{"compound": "SrCuSi", "space_group": "P63/mmc", "method": "DFT (r2SCAN)", "magnetic moment per atom [μB per atom]": 0.00}
{"compound": "B13C4N13", "space_group": "Cc", "method": "r2SCAN+rVV10", "formation energy [eV per atom]": -1.19}
{"compound": "Mo2OsIrN", "space_group": "Pmma", "method": "DFT (r2SCAN)", "volume per atom [Å^3/atom]": 12.8}
{"compound": "Ni8Cu3Ga4Sn2Ge2", "space_group": "P1", "method": "DFT (r2SCAN)", "G [GPa]": 62, "E [GPa]": 163}
{"compound": "Mg2HfO4", "space_group": "P4122", "method": "r2SCAN+rVV10", "volume per atom [Å^3/atom]": 11.6}
{"compound": "Ni3Pt2Ga10", "space_group": "R-3m", "method": "DFT (r2SCAN)", "magnetic moment per atom [μB per atom]": 0.00}
{"compound": "FeRh2S4", "space_group": "Fd-3m", "system": "(310) surface", "method": "r2SCAN+rVV10", "remark": "a learned potential puts a cut that couldn't be used 0.10 J/m² lower", "χ (semilocal DFT) [eV]": 5.49, "semilocal IP [eV]": 5.71}
{"compound": "BaSi7P10", "space_group": "P1", "system": "(001) surface", "method": "r2SCAN+rVV10", "surface energy per unit area [J/m^2]": 0.96}